First-principles data

With r2SCAN+rVV10//rev-vdW-DF2, we obtain for (CH₃)₂NNH₂ on Ru(0001) precovered with C8H12 (1,5-cyclooctadiene) at 1.3 per nm² (1.59 nm² cell, cod: 1,5-cyclooctadiene) (remark: the same calculation in rev-vdW-DF2 missed its lab check on clean surfaces; the clean surface's cell may differ in width) a change in adsorption energy from the clean surface (positive if weaker) of 0.43 eV.

Calculations on MoO₂F₂* on F-precovered Mo(110), 10.7 F nm⁻² (1.12 nm² surface supercell) with r2SCAN+rVV10//rev-vdW-DF2 (remark: the same calculation in rev-vdW-DF2 missed its lab check on clean surfaces; the layer rearranges into a higher form than its reference, and a lower one may exist; it may split as it lands; the layer has a lower arrangement that the search missed) yield a change in adsorption energy from the clean surface (positive if weaker) of 0.92 eV.